Simulation summary

r2SCAN-D4//ωB97X-D3(BJ) run on gas-phase dissociative electron attachment e⁻ + Zr(tBu)Cl3 → ZrCl3⁻ + tBu (remark: not checked against measurements; a ground state's spin is unsure) finished: reaction threshold energy from thermochemistry at 0 K = 1.14 eV
PBE0-D3(BJ)//ωB97X-D3(BJ) run on gas-phase ion-pair formation e⁻ + SiH3(NsBu2) → SiH3⁻ + NsBu2⁺ (rearranged) + e⁻ (remark: not checked against measurements) finished: reaction threshold energy from thermochemistry at 0 K = 6.72 eV
CCSD(T)//ωB97X-D3(BJ) run on the gas-phase dissociative electron attachment e⁻ + Sb(CF3)Cl2 → Sb(CF3)Cl + Cl⁻ (remark: not checked against measurements) finished: reaction threshold energy from thermochemistry at 0 K = -0.20 eV
B2GP-PLYP-D3(BJ)//ωB97X-D3(BJ) run on the gas-phase dissociative electron attachment e⁻ + CuF(dmap) → Cu(dmap) + F⁻, dmap: 1-dimethylamino-2-propoxo (remark: not checked against measurements) finished: reaction threshold energy from thermochemistry at 0 K = 0.58 eV
PBE0-D3(BJ)//ωB97X-D3(BJ) run on gas-phase ion-pair formation e⁻ + IrCp(chd) → Ir(chd)⁺ + Cp⁻ + e⁻, chd: 1,3-cyclohexadiene (remark: not checked against measurements) finished: reaction threshold energy from thermochemistry at 0 K = 9.74 eV
ωB97M-V//ωB97X-D3(BJ) run on the gas-phase dissociative electron attachment e⁻ + Si2H5(NiPr2) → SiH2(NiPr2)⁻ + SiH3, parent molecule: (diisopropylamino)disilane (remark: not checked against measurements) finished: reaction threshold energy from thermochemistry at 0 K = 2.01 eV
ωB97M-V//ωB97X-D3(BJ) run on gas-phase dissociative electron attachment e⁻ + LaMe2(OH) → LaMe2⁻ + OH (remark: not checked against measurements) finished: reaction threshold energy from thermochemistry at 0 K = 4.59 eV
ωB97M-V//ωB97X-D3(BJ) run on non-resonant production of the Au⁺/S⁻ ion pair by electron impact on gaseous AuS (remark: not checked against measurements; unsure, as CCSD(T) disagrees; includes a large, rough spin-orbit shift) finished: reaction threshold energy from thermochemistry at 0 K = 9.43 eV
PBE0-D3(BJ)//ωB97X-D3(BJ) run on dissociative electron capture by gaseous SbO(OH)2 to give Sb(OH)2⁻ and atomic oxygen (remark: not checked against measurements) finished: reaction threshold energy from thermochemistry at 0 K = 2.23 eV
CCSD(T)//ωB97X-D3(BJ) run on dissociative electron attachment to gas-phase AlCl(OH) producing AlCl⁻ and OH (remark: not checked against measurements) finished: reaction threshold energy from thermochemistry at 0 K = 3.26 eV
PBE0-D3(BJ)//ωB97X-D3(BJ) run on gas-phase dissociative ionization e⁻ + iPr-amd → (CH3)2CHNCNCH(CH3)2⁺ + CH3 + 2 e⁻, parent molecule: the neutral radical of the N,N'-diisopropylacetamidinato ligand (remark: not checked against measurements) finished: reaction threshold energy from thermochemistry at 0 K = 9.28 eV
ωB97M-V//ωB97X-D3(BJ) run on gas-phase dissociative electron attachment e⁻ + GaMe(OH2) → Ga(OH2)⁻ (as loosely held pieces) + CH3 (remark: not checked against measurements) finished: reaction threshold energy from thermochemistry at 0 K = 2.33 eV
CCSD(T)//ωB97X-D3(BJ) run on gas-phase electron–ZrOBr collision process yielding the ZrBr⁺ fragment ion, a neutral O atom and 2 free electrons (remark: not checked against measurements; some of this molecule's thresholds have a large triples correction) finished: reaction threshold energy from thermochemistry at 0 K = 14.53 eV
PBE0-D3(BJ)//ωB97X-D3(BJ) run on the gas-phase dissociative ionization e⁻ + In(O2CH)3 → In(O2CH)2 + O2CH⁺ (rearranged) + 2 e⁻ (remark: not checked against measurements) finished: reaction threshold energy from thermochemistry at 0 K = 11.57 eV
PBE0-D3(BJ)//ωB97X-D3(BJ) run on gas-phase dissociative ionization e⁻ + MoCl4(NEtMe) → MoCl4 + NEtMe⁺ (rearranged) + 2 e⁻ (remark: not checked against measurements) finished: reaction threshold energy from thermochemistry at 0 K = 7.03 eV
B2GP-PLYP-D3(BJ)//ωB97X-D3(BJ) run on gas-phase dissociative electron attachment e⁻ + Co(CO)2(NO)(NCMe) → Co(CO)2(NCMe)⁻ + NO, NCMe: acetonitrile (remark: not checked against measurements; the double hybrid and the other functionals disagree) finished: reaction threshold energy from thermochemistry at 0 K = -2.24 eV
ωB97M-V//ωB97X-D3(BJ) run on gas-phase dissociative ionization e⁻ + Al(vinyl)Cl → AlCl⁺ + C2H3 + 2 e⁻ (remark: not checked against measurements) finished: reaction threshold energy from thermochemistry at 0 K = 10.93 eV
ωB97M-V//ωB97X-D3(BJ) run on gas-phase dissociative ionization e⁻ + iPrCp → C8H10 (SMILES CC(C)C1=CC=C[C]1) + H⁺ + 2 e⁻, parent molecule: isopropylcyclopentadienyl radical (remark: not checked against measurements) finished: reaction threshold energy from thermochemistry at 0 K = 18.34 eV
PBE0-D3(BJ)//ωB97X-D3(BJ) run on gas-phase electron–MoOF3 collision process yielding the MoF3⁺ fragment ion, a neutral O atom and 2 free electrons (remark: not checked against measurements) finished: reaction threshold energy from thermochemistry at 0 K = 15.32 eV
PBE0-D3(BJ)//ωB97X-D3(BJ) run on the gas-phase ion-pair formation e⁻ + SiFBr2 → SiBr2⁺ + F⁻ + e⁻ (remark: not checked against measurements) finished: reaction threshold energy from thermochemistry at 0 K = 10.52 eV
CCSD(T)//ωB97X-D3(BJ) run on gas-phase dissociative ionization e⁻ + AlMe2(NMe2) → AlMe2⁺ + NMe2 + 2 e⁻ (remark: not checked against measurements) finished: reaction threshold energy from thermochemistry at 0 K = 10.32 eV
PBE0-D3(BJ)//ωB97X-D3(BJ) run on gas-phase dissociative electron attachment e⁻ + GeCp2 → GeCp + Cp⁻ (remark: not checked against measurements) finished: reaction threshold energy from thermochemistry at 0 K = 1.01 eV
PBE0-D3(BJ)//ωB97X-D3(BJ) run on gas-phase dissociative electron attachment e⁻ + ZrF(NMe2)2 → Zr(NMe2)2 + F⁻ (remark: not checked against measurements; a ground state's spin is unsure) finished: reaction threshold energy from thermochemistry at 0 K = 3.61 eV
PBE0-D3(BJ)//ωB97X-D3(BJ) run on gas-phase dissociative ionization e⁻ + GaMe2(Me-amd) → GaMe(Me-amd) + CH3⁺ + 2 e⁻, Me-amd: N,N'-dimethylacetamidinato (remark: not checked against measurements) finished: reaction threshold energy from thermochemistry at 0 K = 13.20 eV
B2GP-PLYP-D3(BJ)//ωB97X-D3(BJ) run on the gas-phase dissociative ionization e⁻ + ZnMe(NEtMe) → ZnMe + NEtMe⁺ (rearranged) + 2 e⁻ (remark: not checked against measurements) finished: reaction threshold energy from thermochemistry at 0 K = 8.19 eV
B2GP-PLYP-D3(BJ)//ωB97X-D3(BJ) run on gas-phase dissociative electron attachment e⁻ + Si(OEt)4 → Si(OEt)3 + OEt⁻ (remark: not checked against measurements) finished: reaction threshold energy from thermochemistry at 0 K = 3.71 eV
ωB97M-V//ωB97X-D3(BJ) run on electron-induced dipolar dissociation of gaseous HfI2 into I⁻ and HfI⁺ (remark: not checked against measurements; spin-contaminated) finished: reaction threshold energy from thermochemistry at 0 K = 7.64 eV
B2GP-PLYP-D3(BJ)//ωB97X-D3(BJ) run on gas-phase ion-pair formation e⁻ + Se(iPr)Cl → Se(iPr)⁺ + Cl⁻ + e⁻ (remark: not checked against measurements) finished: reaction threshold energy from thermochemistry at 0 K = 7.62 eV
PBE0-D3(BJ)//ωB97X-D3(BJ) run on gas-phase ion-pair formation e⁻ + MoCpH(CO)3 → MoCpH(CO)2⁻ + CO⁺ + e⁻ (remark: not checked against measurements) finished: reaction threshold energy from thermochemistry at 0 K = 14.51 eV
PBE0-D3(BJ)//ωB97X-D3(BJ) run on gas-phase dissociative electron attachment e⁻ + GeCl3(NHMe) → GeCl3 + NHMe⁻ (remark: not checked against measurements) finished: reaction threshold energy from thermochemistry at 0 K = 2.88 eV
PBE0-D3(BJ)//ωB97X-D3(BJ) run on gas-phase dissociative electron attachment e⁻ + HfMe4 → HfMe3⁻ + CH3 (remark: not checked against measurements) finished: reaction threshold energy from thermochemistry at 0 K = 3.05 eV
CCSD(T)//ωB97X-D3(BJ) run on gas-phase dissociative ionization e⁻ + C6H5Br → Ph + Br⁺ + 2 e⁻, parent molecule: bromobenzene finished: reaction threshold energy from thermochemistry at 0 K = 15.15 eV